At the AM05 level, the Ta3W2Mo (010) surface (Cmmm) (6.8 Å thick) shows a density of states within about 0.2 eV of the Fermi level of 1.004 states/eV per atom.
According to SG4, the LaNi2Al5 (010) surface (Immm) (17.5 Å thick) has a density of states within about 0.2 eV of the Fermi level of 0.422 states/eV per atom.
According to PBEsol, HfZrO (P3m1) has an elastic Debye temperature of 415.2 K.
At the PBEsol level, a (11-20) surface slab of Co3Cu (~7 Å slab cut parallel to {110} of the cubic parent structure, with Pd occupying the outermost Cu sites) shows a density of states within about 0.2 eV of the Fermi level of 1.032 states/eV per atom, a spin polarisation near the Fermi level of -73.77 % and a largest spin moment on one atom of 1.891 μB.
According to optB88-vdW, the Zr5Ru (100) surface (C2/m) (20.5 Å thick) has a density of states within about 0.2 eV of the Fermi level of 1.221 states/eV per atom.
At the PBEsol level, a copper-for-cobalt substitution in Ir7Co (Fm-3m) (1 in every 4 substituted) (remark: doubtful) shows a net spin moment of the cell of 8.553 μB.
According to PBEsol, the Ti2Rh3 (001) surface (I4/mmm) (7.5 Å thick) has a work function of 4.50 eV.
According to LDA, the Zn2NBr (100) surface (Pna21) (15.5 Å thick) (remark: doubtful: it includes the strain energy of another functional's geometry) has a surface energy of 0.78 J/m2.
According to MS0, a neutral niobium-on-aluminum antisite defect (site 1 of 4) in NbMoCoAl9 (P312) (36-atom cell, μi = μi(pure element)) (remark: doubtful: it includes the strain energy of another functional's geometry) has a defect formation energy of -0.52 eV.
At the PBEsol+DMFT level, the Ti2VC3 (100) surface (I4/mmm) (6.0 Å thick) shows a calculated band gap of 0.00 eV.
At the HSEsol level, a 2D form of HfPt4S2Se8 (Cm) (2 layers thick) shows a calculated band gap of 1.02 eV.
According to HSE12s, an iron-for-titanium substitution in L12 TiPd3 (Pm-3m) (1 in every 8 substituted) (remark: doubtful) has a density of states within about 0.4 eV of the Fermi level of 0.194 states/eV per atom.
At the r2SCAN+D4 level, a sheet of InSbSe3 (remark: doubtful) shows an ionization energy of 5.46 eV.
According to HSE06, a neutral Pb vacancy in MgPb2SnSe4 (P-1) (32-atom cell, from the pure elements) has a defect formation energy of 1.38 eV.
According to PET-OMat-S+D3(BJ) (machine-learned potential), Mg2Cd2HgSeTe4 (C2) has a volume of 32.6 Å³/atom.
According to r2SCAN+D3(BJ)-ATM, the (100) surface of Sr2ZnSb2 (Cmc21) (9.2 Å film) has an ionization energy of 3.80 eV.
According to PBEsol+D3(BJ), the AgCdInSe3 (010) surface (Cm) (10.7 Å thick) has an ionization energy of 5.46 eV.
According to r2SCAN+SOC, a neutral Nb-on-Hf antisite in Hf2TiNbSi8 (C222) (36-atom cell, from the pure elements) (remark: doubtful: it includes the strain energy of another functional's geometry) has a defect formation energy of -0.18 eV.
At the PBEsol level, SnSi3C2Ge2 (Pm) shows a density of states within about 0.4 eV of the Fermi level of 0.101 states/eV per atom.
According to PBEsol+U, Fe substituting for Si in chalcopyrite CdSiAs2 (I-42d) (25% Fe) has a calculated gap between filled and empty levels of 0.000 eV.
According to PET-OMat-S (machine-learned potential), W substituting for Sb (site 2 of 2) in In4Sb3Se (I-42m) (1 in 12) has a substitution energy of 4.77 eV.
At the r2SCAN level, a neutral niobium-site vacancy (site 5 of 5) in Nb14ZnSn (P4/mmm) (32-atom cell, μi = μi(pure element)) shows a defect formation energy of 2.44 eV.
According to MS-PBEl, a (110) surface slab of SrCaAuAg (approx. thickness 8 Å, Zn instead of the outermost Ag) has a work function of 2.63 eV.
At the MVS level, Co4PdNi (P-6m2) shows a density of states within about 0.4 eV of the Fermi level of 0.807 states/eV per atom, a spin polarisation near the Fermi level of -66.93 % and a largest spin moment on one atom of 1.917 μB.